r2SCAN run on Mg2ScNi9 (space group R-3m, No. 166), +2% biaxial strain parallel to (0001), zero out-of-plane strain finished: mean distance to the closest neighbouring atom = 2.493 angstrom, smallest first-neighbour distance of scandium = 2.788 angstrom, longest center-to-vertex distance in the Sc coordination polyhedron = 3.337 angstrom
GW (G₀W₀@r2SCAN) run on MgZnGa2Al2O8 (space group Imm2), -1.5% biaxial strain in the (001) plane, other dimensions held finished: calculated minimum direct band gap = 6.429 eV, optical transition energy (median) = 14.58 eV
r2SCAN-L run on PdAl2 (space group Fm-3m, No. 225) finished: mean atomic volume = 17.2 Å³ per atom
HISS run on C8H6Se2 (space group P21/c, No. 14) finished: calculated energy band gap = 3.33 eV
PBEsol+D3(BJ) run on Bi2O2Se (space group I4/mmm, No. 139), +1.5% [100] uniaxial strain finished: calculated energy band gap = 0.25 eV
PBEsol run on Cu3Fe2Co (space group Pm), at 4 GPa finished: average DOS within approximately ±0.2 eV of the Fermi level = 0.833 states/eV per atom, spin polarization near the Fermi level = -51.04 %, maximum spin magnetic moment on a single atom = 2.363 Bohr magnetons
r2SCAN run on NaLaZr2O6 (space group R3, No. 146), -1.5% [1-100] uniaxial strain finished: mean atomic volume = 13.5 Å³ per atom
PET-OMAD-S+D3(BJ) (machine-learned potential) run on SnCd2ZnSe4 (space group P1, No. 1) finished: mean atomic volume = 25.2 Å³ per atom
PBEsol run on ordered Hg0.25Zn0.75S0.75Se0.25 (space group P3m1, No. 156) finished: K_0 = 68 GPa
r2SCAN+D3(BJ) run on ordered BiAsSe2Te0.25S0.75 (space group Pm, No. 6) finished: directionally averaged hole effective mass (harmonic mean) = 0.242 m₀
HSE06 run on Ba2ZnSn (space group Imm2) (remark: doubtful) finished: average DOS within approximately ±0.2 eV of the Fermi level = 0.684 states/eV per atom
PBEsol+DMFT run on PtRu (space group R-3m) finished: max. long-lived d moment (PM state) = 0.248 Bohr magnetons, largest instantaneous d-shell magnetic moment = 1.620 Bohr magnetons, quasiparticle mass enhancement = 1.183
SCAN0 run on CsHgGaF6 (space group P312), +3% shear strain between [11-20] and [1-100] finished: calculated energy band gap = 6.22 eV
PBEsol run on ZrAgGa (space group P63/mmc) finished: mean atomic volume = 17.8 Å³ per atom
PBEsol run on Li2Ti7Nb6O30 (space group P3, No. 143), -3% [1-100] uniaxial strain (remark: doubtful: the cell isn't fully relaxed) finished: mean atomic volume = 11.6 Å³ per atom
MACE-MPA-0 (machine-learned potential) run on Sc3HfZn4 (space group P4/mmm, No. 123) finished: shear modulus (VRH average) = 43.26 GPa, E_VRH = 107.6 GPa, C11 = 96.57 GPa, C12 = 53.45 GPa, C13 = 57.21 GPa, C33 = 101.0 GPa
r2SCAN run on Rb2ScSbSe4 (space group P2/m, No. 10) finished: E_form = -1.32 eV atom⁻¹
r2SCAN run on In2Ga5P7 (space group R3m, No. 160) finished: directionally averaged hole effective mass (harmonic mean) = 0.315 m₀
r2SCAN run on Zr2BiN (space group P63/mmc) finished: E_form = -1.10 eV atom⁻¹
r2SCAN run on PtSn4-type IrSn4, -2.4% isotropic strain within the (010) plane (remark: doubtful) finished: average DOS within approximately ±0.2 eV of the Fermi level = 0.289 states/eV per atom
r2SCAN run on CaCuAsF (space group P4/nmm), +1% uniaxial strain along [100] finished: c = 9.025 angstrom, mass per unit volume = 5.012 g/cm³, mean distance to the closest neighbouring atom = 2.381 angstrom, smallest first-neighbour distance of calcium = 2.315 angstrom, longest center-to-vertex distance in the Ca coordination polyhedron = 2.326 angstrom, average lateral strain = -0.403 %
PET-OMat-S (machine-learned potential) run on Ti2TaAl (space group P4/mmm) finished: shear modulus (VRH average) = 39.43 GPa, E_VRH = 106.6 GPa, C11 = 136.9 GPa, C12 = 128.2 GPa, C13 = 100.5 GPa, C33 = 151.2 GPa
MACE-MPA-0 (machine-learned potential) run on CsO2I (space group C2/c, No. 15) (remark: without LO-TO splitting) finished: ω_max(Γ) = 633 cm-1
rev-vdW-DF2 run on MoW2Se3Te3 (space group P3m1), at 3 GPa finished: calculated energy band gap = 0.00 eV